First-principles data

| Formula | Symmetry | System | Method | Remark | Result |
|---|---|---|---|---|---|
| Al₇BN₈ | Cm, No. 8 | phosphorus replacing nitrogen (PN), ordered alloy, substitution at a 2a site surrounded by 1 boron and 3 aluminum atoms on average 1.83 Å away, atoms exchanged with the pure elemental phases | HSE06 | not checked against measurements | defect formation energy with EF halfway between the VBM and CBM 3.83 eV; energetically most favorable charge state, Fermi level halfway between VBM and CBM 0.00 e; formation energy (charge +4, Fermi level at VBM) -0.90 eV; formation energy (charge +2, Fermi level at VBM) 1.25 eV; formation energy (charge 0, Fermi level at VBM) 3.83 eV |
| ZnSe | - | iodine replacing selenium (ISe), chemical potentials referenced to the elemental phases | r²SCAN with HSE06 band edges | not checked against measurements | defect formation energy with EF halfway between the VBM and CBM 0.88 eV; energetically most favorable charge state, Fermi level halfway between VBM and CBM 1 e |
| orthorhombic Sb₂S₃ | - | niobium replacing antimony (NbSb), at the 4c position, 5 × S at ⟨d⟩ = 2.70 Å, Δμ = 0 for every species exchanged, relative to its elemental phase | HSE06 | a hybrid suits this metal reservoir poorly; not checked against measurements | defect formation energy with EF halfway between the VBM and CBM -1.71 eV; energetically most favorable charge state, Fermi level halfway between VBM and CBM 2 e; formation energy (charge +2, Fermi level at VBM) -3.55 eV; formation energy (charge +1, Fermi level at VBM) -2.56 eV; formation energy (charge 0, Fermi level at VBM) -1.29 eV; formation energy (charge -2, Fermi level at VBM) 1.69 eV |
| rhombohedral Sb₂Te₃ | - | lithium replacing antimony (LiSb), chemical potentials referenced to the elemental phases | r²SCAN+rVV10 with HSE06 band edges | an unsure finite-size correction; not checked against measurements | defect formation energy with EF halfway between the VBM and CBM -1.74 eV; energetically most favorable charge state, Fermi level halfway between VBM and CBM -2 e |
| Al₂SbAs | P-4m2, No. 115 | tin replacing aluminum (SnAl), ordered compound, μi set to the pure elements | HSE06 | not checked against measurements | defect formation energy with EF halfway between the VBM and CBM 0.99 eV; energetically most favorable charge state, Fermi level halfway between VBM and CBM 1 e; formation energy (charge +1, Fermi level at VBM) 0.32 eV |
| zinc-blende CdTe | F-43m | interstitial P, with the pure elements as reservoirs | rev-vdW-DF2 with HSE06 band edges | a lower state may be missing; not checked against measurements | defect formation energy with EF halfway between the VBM and CBM 2.38 eV; energetically most favorable charge state, Fermi level halfway between VBM and CBM 1 e |
| luzonite Ga₃AlAs₄ | P-43m, No. 215 | magnesium interstitial (Mgᵢ), ordered compound, μi set to the pure elements | rev-vdW-DF2 with HSE06 band edges | a lower state may be missing; not checked against measurements | defect formation energy with EF halfway between the VBM and CBM 1.35 eV; energetically most favorable charge state, Fermi level halfway between VBM and CBM 2 e |
| Mg₃CdTe₄ | P-43m, No. 215 | ruthenium interstitial (Ruᵢ), ordered compound, μi set to the pure elements | HSE06 | a lower state may be missing; a hybrid suits this metal reservoir poorly; not checked against measurements | defect formation energy with EF halfway between the VBM and CBM 2.48 eV; energetically most favorable charge state, Fermi level halfway between VBM and CBM 1 e; formation energy (charge +2, Fermi level at VBM) 0.71 eV; formation energy (charge +1, Fermi level at VBM) 1.10 eV; formation energy (charge 0, Fermi level at VBM) 2.70 eV; formation energy (charge -1, Fermi level at VBM) 5.27 eV |
| MgAl₂O₄ spinel | - | tungsten interstitial (Wᵢ), chemical potentials referenced to the elemental phases | HSE06 | a lower state may be missing; a hybrid suits this metal reservoir poorly; not checked against measurements | defect formation energy with EF halfway between the VBM and CBM 7.87 eV; energetically most favorable charge state, Fermi level halfway between VBM and CBM 3 e; formation energy (charge +4, Fermi level at VBM) -5.62 eV; formation energy (charge +3, Fermi level at VBM) -2.91 eV; formation energy (charge +2, Fermi level at VBM) 1.80 eV; formation energy (charge +1, Fermi level at VBM) 7.28 eV |
| InAl₃As₄ | P-43m, No. 215 | ruthenium replacing indium (RuIn), ordered compound, μi set to the pure elements | r²SCAN with HSE06 band edges | not checked against measurements | defect formation energy with EF halfway between the VBM and CBM 2.46 eV; energetically most favorable charge state, Fermi level halfway between VBM and CBM 0.00 e |
| monoclinic As2Se3 | P21/c | Ir on As's site, on the 4e site with 3 Se neighbours at a mean 2.43 Å, with the pure elements as reservoirs | HSE06 | a lower state may be missing; a hybrid suits this metal reservoir poorly; not checked against measurements | defect formation energy with EF halfway between the VBM and CBM 0.86 eV; energetically most favorable charge state, Fermi level halfway between VBM and CBM 0.00 e; formation energy (charge +2, Fermi level at VBM) 0.50 eV; formation energy (charge +1, Fermi level at VBM) 0.65 eV; formation energy (charge 0, Fermi level at VBM) 0.86 eV; formation energy (charge -2, Fermi level at VBM) 3.83 eV |
| ZrSiO4 | I41/amd | Ce on Si's site, with the pure elements as reservoirs | r²SCAN with HSE06 band edges | not converged with the cell's size; not checked against measurements | defect formation energy with EF halfway between the VBM and CBM 2.50 eV; energetically most favorable charge state, Fermi level halfway between VBM and CBM 0.00 e |
| orthorhombic Sb₂Se₃ | Pnma, No. 62 | bismuth replacing antimony (BiSb), at the 4c position, 6 × Se at ⟨d⟩ = 2.95 Å, Δμ = 0 for every species exchanged, relative to its elemental phase | rev-vdW-DF2 with HSE06 band edges | not checked against measurements | defect formation energy with EF halfway between the VBM and CBM -0.27 eV; energetically most favorable charge state, Fermi level halfway between VBM and CBM 0.00 e |
| Ge4SeS3 | P-1 | Si on Se's site, an ordered alloy, with the pure elements as reservoirs | rev-vdW-DF2 with HSE06 band edges | not checked against measurements | defect formation energy with EF halfway between the VBM and CBM 2.25 eV; energetically most favorable charge state, Fermi level halfway between VBM and CBM -2 e |
| rock-salt PbS | - | copper replacing lead (CuPb), chemical potentials referenced to the elemental phases | r²SCAN+rVV10 with HSE06 band edges | not checked against measurements | defect formation energy with EF halfway between the VBM and CBM 1.24 eV; energetically most favorable charge state, Fermi level halfway between VBM and CBM -1 e |
| YAl₃N₄ | Cm, No. 8 | silver replacing aluminum (AgAl), ordered alloy, Wyckoff position 2a, coordinated by 4 N at an average distance of 1.96 Å, chemical potentials referenced to the elemental phases | r²SCAN with HSE06 band edges | not checked against measurements | defect formation energy with EF halfway between the VBM and CBM 5.31 eV; energetically most favorable charge state, Fermi level halfway between VBM and CBM -2 e |
| rhombohedral LaAlO₃ | R-3c, No. 167 | tantalum replacing lanthanum (TaLa), chemical potentials referenced to the elemental phases | rev-vdW-DF2 with HSE06 band edges | not checked against measurements | defect formation energy with EF halfway between the VBM and CBM 4.52 eV; energetically most favorable charge state, Fermi level halfway between VBM and CBM 2 e |
| HfZrO₄ | Cmmm, No. 65 | calcium replacing zirconium (CaZr), chemical potentials referenced to the elemental phases | HSE06 | a hybrid suits this metal reservoir poorly; not checked against measurements | defect formation energy with EF halfway between the VBM and CBM 3.43 eV; energetically most favorable charge state, Fermi level halfway between VBM and CBM -2 e; formation energy (charge +1, Fermi level at VBM) 6.78 eV; formation energy (charge -2, Fermi level at VBM) 8.79 eV |